DFT-r2SCAN run on SrIrSi (P4/nmm) finished: lattice constant a = 4.102 angstrom, c-axis length = 8.786 angstrom, mass per unit volume = 6.919 g/cm3, average nearest-neighbor distance = 2.676 angstrom, Ir–neighbour distance averaged over the 4 closest atoms = 2.393 angstrom
DFT-PBEsol run on Ti4WGe3 (I4/mcm), (101) surface, 4.5 Å film finished: work function = 4.10 eV
DFT-PBEsol run on MnFe3 (P6_3/mmc), Cr_Fe defect, 1 out of 18 (remark: doubtful: the cells may be in different spin or electronic states, so their differences needn't come from the stated change) finished: electronic density of states near the Fermi level (within about 0.4 eV) = 1.130 states/eV per atom, spin polarization P close to the Fermi level = -4.47 %, total magnetic moment per cell = 1.411 μ_B, largest atomic spin magnetic moment = 0.588 μ_B
PBEsol+DMFT run on Rb2MnSe2 (Ibam), Na_Rb defect, 1 out of 12 (remark: not the ground state) finished: maximum PM-phase persistent d-shell moment = 4.793 μ_B, maximum instantaneous local moment of a d shell = 4.815 μ_B